First-principles data

[r2SCAN] gold interstitial in amorphous Ru70Ta30, seeded in the largest open-volume sites and relaxed, site-averaged (remark: a learned potential made the glass): Bader charge of Au (at rest) = -0.94 e, Bader volume of Au (at rest) = 18.4 Å³, magnetic moment of Au (at rest) = 0 μB, distance from Au to its nearest atom (at rest) = 2.61 Å
[r2SCAN] gold interstitial in amorphous HfO2, q = +1 e, averaged over the simulation cells (remark: a learned potential made the glass): Bader charge of Au (at the start of migration) = 0.41 e, net spin moment (at the start of migration) = 0.0 μB, distance from Au to its nearest atom (at the start of migration) = 2.02 Å, strain energy of the glass (at the start of migration) = 1.05 eV